{"formula": "0°-aligned WSe₂/WSe₂ bilayer (bottom layer AbA, top layer BcB)", "case": "compressive normal stress of 4 GPa across the layers, letters run bottom to top, capital letters denote anions", "xc": "rev-vdW-DF2", "remark": "not checked against measurements", "valence band maximum relative to the vacuum above [eV]": -5.023, "conduction band minimum relative to the vacuum above [eV]": -3.931}
{"formula": "a 5-layer stack of WS2 in AbA BcB CbC BcB CaC stacking", "case": "sites lettered from the bottom, anions in capitals", "xc": "r2SCAN+rVV10", "remark": "not checked against measurements", "valence band maximum relative to the vacuum above (at Γ) [eV]": -5.383, "share of the valence band maximum on layer 1 from the bottom [%]": 4, "share of the valence band maximum on layer 2 from the bottom [%]": 22, "share of the valence band maximum on layer 3 from the bottom [%]": 36, "share of the valence band maximum on layer 4 from the bottom [%]": 29, "share of the valence band maximum on layer 5 from the bottom [%]": 9}